Computed values

ZnCo2Ge (space group No. 123), (110) slab, t_film = 10.0 Å by optB86b-vdW → density of states within about 0.2 eV of the Fermi level 0.733 states/eV per atom
Hf3Ti2N5 (space group I4/mmm) by DFT-r2SCAN → density of states within about 0.2 eV of the Fermi level 0.391 states/eV per atom
Ir4Ti4Zr5 (space group No. 87), (101) slab, t_film = 4.0 Å by DFT-PBEsol → density of states within about 0.2 eV of the Fermi level 1.365 states/eV per atom
BaPb3 (space group R-3m), (0001) surface, 14.2 Å film by DFT-r2SCAN → density of states within about 0.2 eV of the Fermi level 0.483 states/eV per atom
NiCuSb2 (space group P-3m1), (10-10) surface, 3.5 Å film by DFT-r2SCAN → density of states within about 0.2 eV of the Fermi level 0.470 states/eV per atom
MnAl (space group P4/mmm), (101) surface, 10.7 Å film by DFT-r2SCAN → density of states within about 0.2 eV of the Fermi level 0.547 states/eV per atom, spin polarisation near the Fermi level -37.01 %, largest spin moment on one atom 3.339 μB
NiAu (space group P4/nmm), (110) surface, 8.0 Å film by DFT-PBEsol → density of states within about 0.2 eV of the Fermi level 1.246 states/eV per atom, largest spin moment on one atom 0.656 μB
Au4Ba3 (space group No. 71), (100) slab, t_film = 10.9 Å by DFT-HSE06 → density of states within about 0.2 eV of the Fermi level 0.515 states/eV per atom
PtU2C2 (space group No. 139), (110) slab, t_film = 4.9 Å by r2SCAN+SOC → density of states within about 0.2 eV of the Fermi level 0.777 states/eV per atom, largest spin moment on one atom 1.768 μB, largest orbital moment on one atom, in size 1.055 μB
Ga3Fe2 (space group No. 164), (0001) slab, t_film = 19.5 Å by HSEsol → density of states within about 0.2 eV of the Fermi level 0.285 states/eV per atom, spin polarisation near the Fermi level -17.31 %, largest spin moment on one atom 3.032 μB
Ca2PdIn (space group P4/mmm), (110) surface, 7.4 Å film by r2SCAN+SOC → density of states within about 0.2 eV of the Fermi level 0.683 states/eV per atom
Ag3Mg, (0001)-cut slab, ca. 7 Å thick, outermost silver exchanged for zinc by DFT-PBEsol (remark: doubtful) → density of states within about 0.2 eV of the Fermi level 0.441 states/eV per atom